## amorphous phase of InGaZnO₄ (270 K/ps quench), Zn atom (bonded to 4 O at 1.92 to 2.15 Å), quenched structure 1, no defects
LAK on r2SCAN geometries results
remark: such values missed their lab check; a learned potential made the glass
nuclear quadrupole coupling constant C_Q of ⁶⁷Zn: 28.0 MHz